## diamond cubic Si (space group Fd-3m), Ga on Si's site next to a vacancy of Si, charge -1, spin 1, about C3v symmetry, nucleus: Si with 4 Si at 2.36 to 2.37 Å, 3.97 Å from the atom with the most spin, mean of 6 alike
r2SCAN on HSE06 geometries results
Voronoi atomic spin population ρ: 0.032 electrons

## the reaction Ni(CO)2* → Ni(CO)* + CO* on Ni/Si-terminated NiSi(111)
harmonic transition-state theory on r2SCAN+rVV10//rev-vdW-DF2 results
remark: the same calculation in rev-vdW-DF2 missed its lab check on barriers; no saddle was found on the path
log10 k_fwd (s⁻¹) at 200 °C: 11.8
log10 k_fwd (s⁻¹) at 300 °C: 12.0
log10 k_fwd (s⁻¹) at 400 °C: 12.1
log10 of the reverse rate coefficient in s⁻¹ per surface site at 300 °C, for unit coverages of the reacting species: 9.0

## aqueous-phase Ge-H cleavage reaction between HF and the Ge(SiH3)(OH)2-H cluster representing SiGe, explicit solvation by 3 extra waters, 1 molar etchant, direct channel, not via an adduct
ωB97M-V/SMD//B3LYP-D4 results
remark: this method missed its lab check
electronic energy of the entrance-channel complex relative to the separated-reactant asymptote: -37.3 kJ/mol
electronic energy of the transition state relative to the separated reactants (Ge-F forms, Ge-H breaks and H transfer): 63.3 kJ/mol
electronic energy of the product complex relative to the isolated reactants: -50.3 kJ/mol

## La in place of Hf paired with a vacancy of O at the 180° domain wall on (100) in polar orthorhombic (Pca21) Hf0.5Zr0.5O2, with the tetragonal pattern kept and the polar layers in register, cations ordered in planes that alternate along c, charge +1, defect at (0, 0, 0) and (0.25, -0.25, -0.25) of the non-polar parent's cell, 3-fold O site, one defect per 51 Å² of wall
r2SCAN on r2SCAN+rVV10 geometries results
remark: not checked against measurements; the wall slides freely from some places; the fixed cell favours places midway through a step; the wall is held partway through a step, so it depends on the defects' spacing; uncorrected for its images' field, which can attract the wall
defect-to-DW binding energy (positive means attraction): 0.293 eV

## CH3NCH* + O* → CH3NC* + OH* on Ru(0001)
harmonic transition-state theory on RPBE//rev-vdW-DF2 results
log10(kf/s⁻¹) at 200 °C, per site at unit coverages: -3.5
log10(kf/s⁻¹) at 300 °C, per site at unit coverages: -0.4
log10(kf/s⁻¹) at 400 °C, per site at unit coverages: 1.8
log10 of the reverse rate coefficient in s⁻¹ per surface site at 300 °C, for unit coverages of the reacting species: 4.1

## Zn(acac)* → Zn* + acac* on the Mo(110) surface, acac: acetylacetonate
harmonic transition-state theory on RPBE//rev-vdW-DF2 results
remark: no saddle, as the path falls straight to the products; a reactant or product has no intact minimum
log10 of the reverse rate coefficient in s⁻¹ per surface site at 300 °C, for unit coverages of the reacting species: 8.9

## P on the Si site at the (114)[1-10] symmetric tilt grain boundary in C11b WSi2, 1 solute atom per 0.82 nm²
r²SCAN results
remark: not checked against measurements
solute segregation energy to the energetically preferred site from a substitutional site in bulk WSi2 (negative if bound): -0.65 eV

## amorphous Si3N4 with 4.3 NH2 and 4.3 NH per nm², MoO2Cl2 adsorbed on a full inhibitor layer of acetic acid (bound by AcOH + NH2* → C2H3O2* + NH3; 4.3 per nm²), 1.16 nm² cell
transition-state theory on HSE06-D3(BJ)//r2SCAN+rVV10 results
remark: not checked against measurements; one patch of a glass that a learned potential made; the slab has a lower form; with estimated vibrations
Arrhenius parameter Ea of molecular desorption at 400 °C: 1.12 eV
decadic logarithm of the molecular desorption rate constant in s⁻¹ at 250 °C: 6.4
decadic logarithm of the molecular desorption rate constant in s⁻¹ at 400 °C: 8.9
decadic logarithm of the molecular desorption rate constant in s⁻¹ at 550 °C: 10.4

## Mn in place of one Ir atom in the top plane of the Ir(100) surface
RPBE on rescaled rev-vdW-DF2 geometries results
remark: the same calculation in rev-vdW-DF2 missed its lab check on pure metals; the real surface reconstructs, unlike this one
energy of substituting a free manganese atom for iridium, with the removed atom going to solid iridium: -3.99 eV
seg. energy (ref. like site at depth 3.8 Å, negative favors this site): -0.19 eV

## fluorinated silica glass (SiOF) at 7 at.% F (simulated as Si36F8O68), reaction Si-F + HF → Si-F + HF of one molecule with one Si-F bond, averaged over 3 representative bonds
r2SCAN+rVV10 results
remark: this method missed its lab check on reaction energies; the glass is a bond-switching model; an exchange, so it measures only a rearrangement of the glass
ΔE_rxn (vs. free molecule + empty glass, by-product removed to the gas phase, negative = favourable): 0.00 eV

## bulk solid CuCl2 (space group C2/m), etch reaction CuCl2(s) + HI(g) → CuClI(g) + HCl(g)
rev-vdW-DF2//r2SCAN+rVV10 results
remark: only r2SCAN+rVV10 has a lab check's verdict; its electronic state is in doubt
overall reaction energy, normalized per atom removed: 1.12 eV

## gas-phase reaction Zr(MeCp)(OiPr)3 → Zr(MeCp)H(OiPr)2 + Me2CO
r2SCAN-D4//ωB97M-V results
remark: not checked against measurements; the saddle lies below the separated products
one-step enthalpic barrier at 298 K: 181.2 kJ/mol

## zb-GaN:Mg,Si with Mg on 25% and Si on 25% of cation sites, stress-free, Ga24Mg12Si12N48 SQS supercell, one configuration
HSE06 on r2SCAN+rVV10 geometries results
remark: this method missed its lab check
calculated electronic band gap (counting any defect levels): 3.12 eV

## interstitial hydrogen in amorphous gallium zinc oxide (Ga:Zn = 1:1), averaged across sites
HSE06 results
remark: a learned potential made the glass; not checked against measurements; some of its traps are shallow in r2SCAN, and may ionise in a larger cell
energy of a hydroxyl with two nearby trapped electrons relative to the hydride in charge state -1: -0.16 eV

## RhSi (space group Pnma), Rh-on-Si antisite
r2SCAN + dilute-defect thermodynamics with r2SCAN vibrations results
remark: not checked against measurements
base-10 logarithm of the equilibrium number of defects per lattice site at 400 °C in the stoichiometric compound: -22.3
log10 of the equilibrium defect concentration per lattice site at 400 °C with 0.2 at.% excess Rh: -2.7
log10 of the equilibrium defect concentration per lattice site at 400 °C with 0.2 at.% excess Si: -40.0

## gas-phase dissociation CH2(SiMe3)2⁺ → (CH3)2SiCH2Si(CH3)3 + CH3⁺, parent molecule: bis(trimethylsilyl)methane
ωB97M-V//ωB97X-D3(BJ) results
remark: not checked against measurements
energy of dissociation at 0 K: 5.02 eV

## initially clean, siloxane-terminated α-quartz SiO2(0001) surface after adsorption of 0.7 HF molecules per nm², 1.44 nm² slab cell
r2SCAN+rVV10 results
remark: a rebuilt layer, which a real surface needn't reach; from a provisional projection
pre-modification mean ICOHP of the back bonds to Si that survive, at surface O that becomes bonded to 1 added H: -8.95 eV
mean ICOHP of remaining oxygen–silicon back bonds after the modification at surface O attached to 1 added H: -9.46 eV

## ordered Hf0.5Zr0.5O2 (space group Pc), N dopant on an O site next to an O vacancy, polar orthorhombic phase, Hf and Zr in alternate (001) planes, charge 0, spin 1/2, on the O site with 1 Hf and 2 Zr at a mean 2.11 Å and the O site with 2 Hf and 2 Zr at a mean 2.19 Å, about C1 symmetry, nucleus: Zr with 6 O at 2.10 to 2.22 Å, with the most spin
r2SCAN on HSE06 geometries results
remark: the isotropic part is numerically unsure by about 3 MHz; the isotropic part lacks core polarization; in a test radical the isotropic part was over 25% off the all-electron value
⁹¹Zr isotropic hyperfine coupling constant: -134 MHz

## germanium on the nitrogen site in freestanding monolayer h-BN
HSE06 results
remark: depends on the cell's size; a lower bound, as the guest's own compounds aren't counted; not checked against measurements
neutral dopant formation energy in B-rich conditions with diamond-structure Ge as the dopant reference: 5.28 eV
neutral dopant formation energy in N-rich conditions with diamond-structure Ge as the dopant reference: 7.95 eV

## one Ne atom on free-standing graphene with a six-atom hole (one ring), at the vdW adsorption minimum
r2SCAN+rVV10 results
distance from the midplane of the sheet: 1.88 Å
in-plane radial distance r from the defect center: 0.02 Å
Bader net charge Q_Ne: -0.02 e
distance d(Ne–C) from the guest Ne to the sheet's closest C: 3.46 Å
maximal single-atom displacement in the host sheet: 0.01 Å
total spin magnetic moment: 0.00 μ_B

## amorphous InGaZnO4, Ga atom (bonded to 5 O; 3.96 Å from the defect) at an O vacancy holding one H (charge +1; as H on metal; the missing O was bonded to 2 In, 1 Ga and 1 Zn; nearest metals Ga at 1.7 Å, In at 2.4 Å, Zn at 2.6 Å, In at 2.8 Å and Zn at 3.2 Å)
HSE06 on r2SCAN geometries results
remark: such values missed their lab check; a learned potential made the glass
⁷¹Ga quadrupole coupling constant (C_Q): -7.0 MHz

## the gas-phase dissociative electron attachment e⁻ + Mg(iPr-amd)2 → Mg(iPr-amd) + iPr-amd⁻, iPr-amd: N,N'-diisopropylacetamidinato
PBE0-D3(BJ)//ωB97X-D3(BJ) results
remark: not checked against measurements
thermodynamic energy threshold E_thr at 0 K: 2.64 eV

## gas-phase reaction Zr(MeCp)Me3 → Zr(MeCp)Me2 + Me
PBE0-D3(BJ) results
remark: not checked against measurements
reaction enthalpy for bond cleavage at 298 K: 293.7 kJ/mol
ΔS_rxn at 298 K and 1 bar: 164 J/(mol K)

## amorphous Al2O3 film surface with an areal OH density of 7.2/nm², reaction AsH3 → AsH2* + H*, in-plane cell area 1.11 nm², pressure of the gas 10 Pa
transition-state theory on r2SCAN+rVV10 results
remark: this method missed its lab check on sticking probabilities; one patch of a glass that a learned potential made; the product can fall back, so it assumes a further step that takes 1 s; the slab has a lower form; with estimated vibrations
log10 of the net rate per site in s⁻¹ at 150 °C, for this reaction in the absence of competing ones: -29.7
log10 of the net rate per site in s⁻¹ at 250 °C, for this reaction in the absence of competing ones: -26.1
log10 of the net rate per site in s⁻¹ at 350 °C, for this reaction in the absence of competing ones: -23.7
log10 of the net rate per site in s⁻¹ at 450 °C, for this reaction in the absence of competing ones: -21.9

## isolated neutral Ta–Pt atom pair, lowest electronic state found, classical scattering, repulsive part of the potential, vs. center-of-mass energy
scalar-relativistic PBE0 results
remark: not checked against measurements
σm at 100 eV: 5.20 Å²
σm at 300 eV: 3.57 Å²
σm at 1000 eV: 2.17 Å²
σm at 3000 eV: 1.29 Å²

## zinc-blende AlAs (space group F-43m), B interstitial, Δμi = 0 for all elements, relative to the elemental phases
HSE06 results
remark: a lower state may be missing; the guest may have taken a host atom's site; not checked against measurements
formation energy at the VBM for charge state +3: 2.42 eV

## a free-standing (110) film of 6 cation layers cut from tetragonal (P42/nmc) HfO2, indexed on a 3.6 × 3.6 × 5.2 Å cell, at -3% biaxial strain, bare
HSE06 on r2SCAN+rVV10 geometries results
remark: not checked against measurements; it may have no barrier to the lower form; only metastable; the k-mesh can miss a band edge
ionisation energy (mean of both faces): 8.68 eV
mean electron affinity of the two faces: 3.28 eV
calculated electronic band gap (counting any surface states): 5.40 eV

## A-type La2O3, H interstitial, M_tot = 1 μ_B at q = 0, M_tot = 0 μ_B at q = -1, metastable state at q = 0
DD-r2SCAN results
remark: one charge is never the lowest (negative U); the host also self-traps holes; such values missed their lab check
emission FWHM at 0 K for hole capture in charge state -1: 0.48 eV

## orthorhombic WB, crystal structure from r2SCAN, cell edges c, a, b in order of increasing length
r2SCAN + Boltzmann transport with a constant mean free path results
remark: not checked against measurements
Δρ⊥/ρ0 (orbital, averaged over three axes, Bλ = 100 T·nm): 0.84 %
Δρ⊥/ρ0 (orbital, averaged over three axes, Bλ = 1000 T·nm): 25 %
longitudinal orbital magnetoresistance Δρ/ρ at Bℓ = 100 T nm, averaged over three axes: 0.46 %
longitudinal orbital magnetoresistance Δρ/ρ at Bℓ = 1000 T nm, averaged over three axes: 15 %

## indium gallium oxide (amorphous, 3 In per 1 Ga), Ga atom (bonded to 5 O at 1.86 to 2.04 Å), undefected host, quenched structure no. 1
r²SCAN results
remark: such values missed their lab check; a learned potential made the glass
⁷¹Ga quadrupole coupling constant (C_Q): 10.2 MHz
asymmetry ηQ of the quadrupole coupling tensor: 0.50

## natively oxidised tungsten (modelled by amorphous WO3 with 4.1 OH per square nanometre) against amorphous SiO2 with 4.1 OH per square nanometre, initial uptake of (cyclopentadienyl)trimethoxohafnium with no inhibitor, at 10 Pa precursor
transition-state theory on ωB97M-V//r2SCAN+rVV10 (no better than guessing on published processes) results
remark: r2SCAN+rVV10 missed its lab check on sticking probabilities; first steps on ideal surfaces, not a film's selectivity; one patch of a glass that a learned potential made; the slab has a lower form; this approach missed its lab check on selectivity; uptake on oxidised W may be too high
log₁₀ of the uptake selectivity ratio, oxidized W over SiO2, at 150 °C: 0.0
log₁₀ of the uptake selectivity ratio, oxidized W over SiO2, at 250 °C: 0.1
log₁₀ of the uptake selectivity ratio, oxidized W over SiO2, at 350 °C: 1.0

## Al3Zr (space group I4/mmm), randomly distributed Zr_Al substitutional defects, tetragonal D0_23, overall defect site fraction 12.0/100, or 16% on the aluminum sublattice
PBEsol results
electronic density of states at the Fermi energy, N(EF): 0.54 states/(eV atom)